Computed values

1. PrCuS2 (space group P21/c): r2SCAN meta-GGA Pr-projected mean phonon frequency 113 cm-1, Cu-projected mean phonon frequency 107 cm-1, S-projected mean phonon frequency 237 cm-1
2. ordered Sr<sub>0.375</sub>Ca<sub>0.625</sub>Te (space group R-3m): r2SCAN+rVV10 Sr-projected mean phonon frequency 112 cm-1, Ca-projected mean phonon frequency 154 cm-1, Te-projected mean phonon frequency 92 cm-1